Computed values

| formula | system | functional | remark | average angle between the molecular tails and the surface normal [deg] |
|---|---|---|---|---|
| clean rutile SnO2 (110) surface | ordered monolayer of the carboxylic acid C8H8O2 (R-COOH → RCOO* + H*, R = benzyl, H* on a surface anion), grafting density 3.11 molecules/nm², 2 per simulation cell | rev-vdW-DF2 | this kind of calculation missed its lab check; sensitive to the slab's thickness; such tilts were far too large | 63.5 |
| bare MgO(100) | ordered monolayer of the amine C6H7N (R-NH2 → RNH2*, R = phenyl), 3.25 molecules per nm², 2 per cell | rev-vdW-DF2 | this kind of calculation missed its lab check; such tilts were far too large | 54.5 |
| clean Cu(111) | ordered monolayer of the carboxylic acid C8H8O2 (R-COOH → RCOO* + ½ H2, R = benzyl), grafting density 5.21 molecules/nm², 2 per simulation cell | rev-vdW-DF2 | this kind of calculation missed its lab check; such tilts were far too large | 41.5 |
| bare α-Al2O3(1-102) | ordered monolayer of C6H6O (R-OH → RO* + H*, R = phenyl, H* on a surface anion), 2.74 molecules per nm², 2 per cell | rev-vdW-DF2 | this kind of calculation missed its lab check; such tilts were far too large | 64 |
| adsorbate-free AlN(10-10) | ordered monolayer of the alcohol C12H26O (R-OH → RO* + H*, R = dodecyl, H* on a surface anion), grafting density 4.32 molecules/nm², 2 per simulation cell | rev-vdW-DF2 | this kind of calculation missed its lab check; such tilts were far too large | 43 |
| clean Au(111) | ordered monolayer of the sulfonic acid C12H26O3S (R-SO3H → RSO3* + ½ H2, R = dodecyl), grafting density 3.92 molecules/nm², 2 per simulation cell | rev-vdW-DF2 | this kind of calculation missed its lab check; such tilts were far too large; without the herringbone reconstruction | 46 |
| bare β-Ga2O3(010) | ordered monolayer of the carboxylic acid C9H18O2 (R-COOH → RCOO* + H*, R = octyl, H* on a surface anion), grafting density 4.37 molecules/nm², 3 per simulation cell | rev-vdW-DF2 | this kind of calculation missed its lab check; such tilts were far too large | 41.3 |
| bare Re(0001) | ordered monolayer of the carboxylic acid C7H6O2 (R-COOH → RCOO* + ½ H2, R = phenyl), 5.08 molecules per nm², 2 per cell | rev-vdW-DF2 | this kind of calculation missed its lab check; such tilts were far too large | 5.5 |
| clean Al(111) | ordered monolayer of the phosphonic acid C11H26NO3P (R-PO(OH)2 → RPO3H* + ½ H2, R = 11-aminoundecyl), grafting density 4.15 molecules/nm², 2 per simulation cell | rev-vdW-DF2 | this kind of calculation missed its lab check; such tilts were far too large | 45.5 |
| bare Ta(110) | ordered monolayer of the phosphonic acid C11H25O4P (R-PO(OH)2 → RPO3H* + ½ H2, R = 11-hydroxyundecyl), 3.72 molecules per nm², 2 per cell | rev-vdW-DF2 | this kind of calculation missed its lab check; such tilts were far too large | 50.5 |
| bare WC(0001), ending in W | ordered monolayer of the phosphonic acid C4H11O3P (R-PO(OH)2 → RPO3H* + ½ H2, R = butyl), grafting density 3.9 molecules/nm², 2 per simulation cell | rev-vdW-DF2 | this kind of calculation missed its lab check; such tilts were far too large | 46 |
| clean Nb(110) | ordered monolayer of the phosphonic acid C6H7O3P (R-PO(OH)2 → RPO3H* + ½ H2, R = phenyl), grafting density 4.34 molecules/nm², 2 per simulation cell | rev-vdW-DF2 | this kind of calculation missed its lab check; such tilts were far too large | 24.5 |
| wurtzite ZnO, clean (10-10) surface | ordered monolayer of the carboxylic acid C9H18O2 (R-COOH → RCOO* + H*, R = octyl, H* on a surface anion), grafting density 3.98 molecules/nm², 2 per simulation cell | rev-vdW-DF2 | this kind of calculation missed its lab check; such tilts were far too large | 45 |
| clean rutile TiO2 (110) surface | ordered monolayer of the carboxylic acid C13H23F3O2 (R-COOH → RCOO* + H*, R = 12,12,12-trifluorododecyl, H* on a surface anion), grafting density 3.49 molecules/nm², 2 per simulation cell | rev-vdW-DF2 | this kind of calculation missed its lab check; sensitive to the slab's thickness; such tilts were far too large | 49.5 |
| clean Pt(111) | ordered monolayer of the carboxylic acid C19H38O2 (R-COOH → RCOO* + ½ H2, R = octadecyl), grafting density 4.28 molecules/nm², 2 per simulation cell | rev-vdW-DF2 | this kind of calculation missed its lab check; such tilts were far too large | 42.5 |
| bare CoSi2(111), ending in a Si-Co-Si trilayer | ordered monolayer of the carboxylic acid C13H26O2 (R-COOH → RCOO* + ½ H2, R = dodecyl), 3.28 molecules per nm², 2 per cell | rev-vdW-DF2 | this kind of calculation missed its lab check; such tilts were far too large | 54.5 |
| clean Pd(111) | ordered monolayer of the carboxylic acid C19H38O2 (R-COOH → RCOO* + ½ H2, R = octadecyl), grafting density 4.36 molecules/nm², 2 per simulation cell | rev-vdW-DF2 | this kind of calculation missed its lab check; r2SCAN+rVV10's magnetism here may be an artefact; such tilts were far too large | 41 |